Simulation summary

rhombohedral PuScO4 (R-3m); r2SCAN; nearest neighbours (Pu–O) 2.09 Å; nearest neighbours (Sc–O) 2.14 Å
tetragonal CsSb4F13 (I-4); r2SCAN; nearest neighbours (Sb–F) 1.94 Å; nearest neighbours (Cs–F) 2.95 Å